First-principles data

[HSE06-D3(BJ)//r²SCAN+rVV10 with a CCSD(T) cluster correction] low-quartz SiO₂ (0001) surface covered with geminal silanols at 9.7 OH groups per nm², etch step (*O)2SiF2 + PF3(g) → (*O)SiF3 + *OPF2 (PF3 breaking the Si-O back bond), in-plane cell area of 1.44 nm² (remark: r2SCAN+rVV10 missed its lab check on barriers): Ea (from the adsorbed state) = 3.39 eV, transition-state energy relative to the separated reactants = 3.17 eV, back-reaction barrier = 1.41 eV, overall Ea (max. rise from any state to a later state) = 3.39 eV
[HSE06-D3(BJ)//r²SCAN+rVV10 with a CCSD(T) cluster correction] hydrogen-covered silicon (110) surface, reaction H* + H* → H2(g) (recombinative desorption) at two bonded surface atoms (Si-H and Ge-H), surface supercell of 1.25 nm² (remark: r2SCAN+rVV10 missed its lab check on barriers; a higher saddle may lie on the way; other bonds change too; the surface rearranged as it relaxed): barrier height = 2.67 eV, reverse activation barrier measured from the adsorbed final state = 0.85 eV
[r²SCAN+rVV10] hydroxylated α-Al₂O₃(0001) surface (15.3 bridging OH nm⁻²), reaction O-SiMe3* + TiCl4 → O-TiCl3* + SiMe3Cl (inhibitor's displacement; following O-H* + SiMe3(NMe2) → O-SiMe3* + HNMe2; the grafted Si is bonded to one O of the surface), surface supercell of 1.37 nm² (remark: not checked against measurements; other bonds change too): Ea from the adsorbed state = 1.28 eV, transition-state energy relative to the separated reactants = 0.69 eV, reverse activation barrier measured from the adsorbed final state = 0.74 eV, Ea,overall incl. desorption (largest energy increase from any state to a later one) = 1.28 eV
[HSE06-D3(BJ)//r²SCAN+rVV10] Cl/Si(001)-(2×1) with rebonded SB-type steps, reaction GeH4(g) + Cl* → GeH3* + HCl(g) (exchange with a surface group; the two bonds swap partners) at a surface Si atom that is rebonded to a step, surface supercell of 4.73 nm² (remark: not checked against measurements): Ea from the adsorbed state = 1.74 eV, transition-state energy relative to the separated reactants = 1.42 eV, reverse activation barrier measured from the adsorbed final state = 1.15 eV, Ea,overall incl. desorption (largest energy increase from any state to a later one) = 1.74 eV